Formula, Symmetry, Case, Theory, Remark, Result
Mg in place of one Ni atom 4.2 Å below the Al/Ni-terminated NiAl(110) surface, -, -, rev-vdW-DF2, -, z(Mg) − z(top atoms of clean surface) -4.09 Å; off-centre displacement of the magnesium atom 0.07 Å; distance from the magnesium atom to its nearest aluminum neighbor 2.60 Å; distance from the magnesium atom to its nearest nickel neighbor 2.78 Å; AIM atomic charge q_Mg 1.46 e; maximal displacement magnitude among host atoms 0.21 Å
clean tungsten (110) surface, -, "reaction Mo(CO)6 → Mo(CO)5* + CO* at a full inhibitor layer of 3-hexyne (bound by hexyne → C6H9* + ½ H2; 3.4 per nm²), 1.48 nm² supercell, gas pressure 10 Pa", transition-state theory on optB88-vdW//r2SCAN+rVV10, "not checked against measurements; a structure isn't fully relaxed; from a constrained structure, not a true saddle; other bonds change too; with estimated vibrations", log10(k_−1/s⁻¹) for the reverse step at 250 °C -0.9
clean cobalt (0001) surface, -, "HfCl4 adsorbed on a full inhibitor layer of aniline (bound by aniline → C6H6N* + ½ H2; 2.0 per nm²), 1.47 nm² supercell, gas pressure 10 Pa", transition-state theory on r2SCAN+rVV10, "not checked against measurements; the inhibitors move aside, over an unknown barrier; with estimated vibrations", "log10 of the equilibrium fractional coverage by the intact molecule at 250 °C, ignoring reactions 0.0"
"chlorinated m-HfO2(-111), Cl areal density 9.2 × 10¹⁴ cm⁻²", -, "reaction Hf(OCH3)3* + Cl* + CH3OH(g) → Hf(OCH3)4* + HCl(g) at a top Hf atom (originally bonded to 4 O and 3 Cl), 1.31 nm² supercell", rev-vdW-DF2//r2SCAN+rVV10, not checked against measurements; a state may be metastable; includes the strain of a crowded layer; may include a rearrangement of the surface, ligand-uptake reaction energy -0.03 eV
gas-phase dissociation Mo(NMe2)2⁺ → Mo(NMe2) + NMe2⁺, -, -, ωB97M-V//ωB97X-D3(BJ), "not checked against measurements; a ground state's spin is unsure; the ion is taken intact, though it has a lower isomer", dissociation energy (T = 0 K) 6.09 eV
gas-phase ion-pair formation e⁻ + TiCpMe → TiMe⁺ + Cp⁻ + e⁻, -, -, PBE0-D3(BJ)//ωB97X-D3(BJ), not checked against measurements, thermochemical reaction threshold ΔE(0 K) 8.92 eV
reaction chain-C6* → 2 CCC* on Ni/Si-terminated NiSi(111), -, chain-C6: a chain of bare carbon atoms, rev-vdW-DF2, "this method missed its lab check; the surface itself rearranges; the barrier may be too low, as DFT didn't follow the whole path", activation barrier relative to the adsorbed reactant 1.57 eV
"tetragonal (P42/nmc) HfO2 with Gd on 12.5% of the cation sites, Si on 6.25% of the cation sites and compensating vacancies on 3.12% of the O sites", -, "stress-free, one quasi-random Hf26Gd4Si2O62 cell", GGA-PBEsol, "not checked against measurements; the tetragonal cell is distorted, and is tetragonal only on average", smallest of the three pseudocubic lattice parameters 5.103 Å; second-longest pseudocubic lattice parameter 5.105 Å; pseudocubic long-axis length 5.146 Å
"Yb-doped, O-deficient tetragonal ZrO2 (P42/nmc) with Yb on 12.5% of cation sites and compensating vacancies on 3.12% of O sites", -, "fully relaxed, single Zr28Yb4O62 SQS", r2SCAN+rVV10, -, mean Born dynamical charge of Yb 3.95 e; mean Born dynamical charge of Zr 5.39 e; mean Born dynamical charge of O -2.69 e
Cu3Pt, Pm-3m, "(111) CSF, fault vector 1/6[11-2]", LDA on r2SCAN geometries, the same calculation in r2SCAN missed its lab check, fault energy per unit area 130 mJ/m²
cubic Sc2O3, Ia-3, "H in an interstitial position (H_i), charge state +1, C1 symmetry", HSE06 at r2SCAN's lattice, -, H–O bond length at the defect 0.994 Å; H...O separation between the hydrogen of the defect and the closest acceptor it points towards 1.684 Å
clean molybdenum (110) surface, -, "bis(acetylacetonato)dioxomolybdenum adsorbed on a full inhibitor layer of butanethiol (bound by BuSH → C4H9S* + ½ H2; 5.9 per nm²), surface cell area 1.54 nm²", transition-state theory on rev-vdW-DF2//r2SCAN+rVV10, not checked against measurements; with estimated vibrations, log10 of the first-order rate constant for molecular desorption in s⁻¹ at 150 °C 11.7